Within MACE-MPA-0 (machine-learned potential), Ir5FeV4 [P4/mmm] is found to have a single-crystal elastic constant C44 of 119.0 GPa, a Poisson's ratio (Voigt–Reuss–Hill average) of 0.301, an isotropic aggregate V_P of 5.291 km/s, a polycrystalline shear wave velocity of 2.823 km/s and a Debye temperature from elastic constants of 391.4 K.